First-principles data

We ran PBEsol on Fe₂RuSn₃ (#74) and found that its average bond length from Ru to its 10 closest atoms is 2.691 Å.